SnGe3Si6 in I-4m2 by PBEsol (remark: without LO-TO splitting) → highest zone-center phonon frequency 466 cm⁻¹